Calculated properties

LAK on r2SCAN geometries predicts that an O atom (bonded to 1 In, 1 Ga and 1 Zn at 1.83 to 2.13 Å) in amorphous oxide with a metal composition of In:Ga:Zn = 5:1:3 (defect-free, quenched sample 5) (remark: such values missed their lab check; a learned potential made the glass) has a ¹⁷O QCC (C_Q) of 3.98 MHz.
r2SCAN ΔSCF on r2SCAN+rVV10 geometries predicts that an F atom (in F2S; bonded to S; one of 2 alike) of reacted SF4 (split into F2S (on Ge) and 2 × F (on Ge)) on clean Ge(100)-p(2×2) with buckled dimers (coverage 0.78 per nm²) (remark: not checked against measurements; other products may be lower; less sure, as electrons probably drifted into a level that the hole pulls down) has a F 1s core-level shift vs. the mean of the 4 F atoms bonded to S in gas-phase SF4 of -3.09 eV and a ΔBE_final(F 1s) vs. F bonded to S in gas-phase SF4, averaged over 4 atoms of this kind of -3.48 eV.
r2SCAN+rVV10 with HSE06 band edges predicts that a Nb atom occupying a Mg lattice site in Mg3CdTe4 in P-43m (an ordered alloy) (remark: spin-orbit coupling matters here, and is left out; less sure for a partly filled d or f shell; a charge may not be stable; an unsure finite-size correction; the host's gap may be too narrow) has a (+2/+3) defect level above the top of the valence band of 0.07 eV and a (+2/+3) defect level below the bottom of the conduction band of 2.69 eV.
r2SCAN+rVV10 on rev-vdW-DF2 geometries predicts that an ordered monolayer of the thiol C18H38S (R-SH → RS* + ½ H2, R = octadecyl) on uncoated NiAl(110) substrate (4.33 molecules per nm², 1 per cell) (remark: not checked against measurements) has a reaction energy per molecule relative to the uncoated surface and gas-phase molecules (negative = favorable) of -2.69 eV and a φ (uncoated substrate) of 4.90 eV.
HSE06 on r2SCAN geometries predicts that an O atom (bonded to 2 In and 1 Zn; 3.61 Å from the defect) at interstitial H (charge +1; as a hydroxyl; nearest metals In at 2.4 Å, Zn at 2.4 Å, In at 2.7 Å, Zn at 2.7 Å and In at 2.7 Å) in non-crystalline In-Zn oxide of metal composition In:Zn = 1:1 (remark: such values missed their lab check; a learned potential made the glass) has a ¹⁷O QCC (C_Q) of 4.71 MHz.
r2SCAN on r2SCAN+rVV10 geometries predicts that a surface O atom (bonded to H, and to Si of the adsorbate; accepting an H bond from O, donating an H bond to Cl; 0.9 Å above the adsorbate-free surface's top heavy atom) beside reacted SiMe3Cl (split into C3H10OSi (with OH from the slab, with no bond to the surface) and Cl (on Zn)) on hydroxylated wurtzite ZnO(10-10) slab with surface densities of 3.0 terminal OH, 3.0 bridging OH and 3.0 H2O per nm² (coverage 0.75 per nm²) (remark: other products may be lower) has a Bader charge on O in the ground state of -1.49 e and a Bader charge on core-ionised O, counting the hole's positive charge of -0.96 e.
PBEsol ΔSCF on r2SCAN+rVV10 geometries predicts that a surface Ru atom (bonded to 9 Ru, and to N and Zr of the adsorbate; 0.2 Å above the adsorbate-free surface's top heavy atom; one of 2 alike) beside intact adsorbed Zr(NEtMe)4 on clean (0001) surface of ruthenium (coverage 0.63 per nm²) (remark: its lab check passed, but had no case like this) has a BE(Ru 3d5/2) relative to the Fermi edge with single-line experimental calibration of 279.74 eV and a XPS chemical shift of Ru 3d5/2 from the substrate component of -0.25 eV.
HSE06 hybrid DFT predicts that Nb on Hf's site near the interface of monoclinic HfO2(001) on amorphous SiO2 (1.0 Å into the monoclinic HfO2 from interface 2, at a site bonded to 7 O) (remark: one site in one model; this method missed its lab check) has a vertical 0→-1 transition level above the VBM of monoclinic HfO2 of 5.91 eV, a lattice relaxation energy following the vertical 0 → -1 transition of 0.79 eV, a vertical -1→0 transition level above the VBM of monoclinic HfO2 of 4.16 eV, a lattice relaxation energy following the vertical -1 → 0 transition of 0.97 eV and a ΔQ (0/-1) of 2.1 amu^½ Å.
r2SCAN+rVV10 predicts that a bilayer of HfSSe (Se-Hf-S from the bottom) on HfSSe (S-Hf-Se from the bottom) with its upper layer shifted 1/6 of the cell's long diagonal from AbC CaB stacking (sites lettered from the bottom, anions in capitals, AbC AbC is at 1/3) (remark: not checked against measurements) has a ΔE_stack vs. AbC AbC of 50.86 meV per unit cell and a distance from the top atomic plane of the lower layer to the bottom atomic plane of the upper layer of 3.491 Å.
DD-PBE0 on HSE06 geometries predicts that the Be-vacancy pair (Be_Ga–V_As) in zinc-blende gallium monoarsenide (charge -1, spin 1/2, about Cs symmetry, nucleus: As with 4 Ga at 2.44 to 2.49 Å, 2.49 Å from the atom with the most spin, mean of 2 alike) (remark: this charge is never the stable one; the isotropic part lacks core polarization) has an isotropic part of the ⁷⁵As hyperfine interaction of 117 MHz and a ⁷⁵As anisotropic hyperfine constant b (A∥ = a + 2b) of 16.2 MHz.
HSE06 hybrid DFT predicts that the vacancy-H pair (V_N–H_i) in beta-trisilicon tetranitride (on the N site with 3 Si neighbours at a mean 1.73 Å, net spin 0 μB at charge +2 and 1 μB at charge +1) (remark: one charge is never the lowest (negative U)) has a ΔQ (+2/+1) of 3.49 amu^½ Å and a maximum atomic displacement between charge states +2 and +1 of 0.55 Å.
ωB97M-V//ωB97X-D3(BJ) predicts that the gas-phase protolysis Ni(CH2CHCH2)Cp + HN(CH3)2 → Ni(N(CH3)2)Cp + CH3CHCH2 (remark: this method missed its lab check on transition metals' reaction enthalpies) has a H(products) − H(reactants) at 298 K of 37.6 kJ mol⁻¹, a ΔG_rxn (100 °C, 1 bar) of 24.5 kJ mol⁻¹, a ΔG_rxn (200 °C, 1 bar) of 21.4 kJ mol⁻¹, a ΔG_rxn (300 °C, 1 bar) of 18.4 kJ mol⁻¹ and a ΔG_rxn (400 °C, 1 bar) of 15.4 kJ mol⁻¹.
r2SCAN meta-GGA predicts that titanium(III) nitride in Fm-3m (in shear on (111) along [1-10], other stresses relaxed) (remark: this method missed its lab check; in r2SCAN an instability sets in before the peak) has an ideal shear strength (ISS) taken as the first peak in true stress of 34.6 GPa and a theoretical strength as a fraction of the shear modulus (τ_th/μ) of 0.155.
r2SCAN-D4//ωB97X-D3(BJ) gives the gas-phase dissociative electron attachment e⁻ + Sc(OH)(OiPr)2 → Sc(OiPr)2⁻ + OH (remark: not checked against measurements) a 0 K thermochemical limit for the reaction of 4.74 eV.
r2SCAN+rVV10 predicts that a single Pb adatom on Pd(100) (remark: this method missed its lab check on metal adatoms; the slab's magnetism may be an artefact) has an atomic adsorption energy with respect to the isolated atom (negative means binding) of -5.070 eV.
r2SCAN meta-GGA gives V_As+H near the interface of Al2O3 and In-terminated InAs(001) (2.0 Å into the InAs from interface 1, the upper cation-terminated (001) face of InAs against Al2O3) (remark: one site in one model; one charge is only metastable; the passivant doesn't stay bonded at the defect; includes a wider rearrangement of the stack; its depth differs with its charge; the same calculation in HSE06 missed its lab check) an E(+2/-2) − E_V, with E_V of InAs of 0.24 eV and an E(-1/-2) − E_V, with E_V of InAs of -0.56 eV.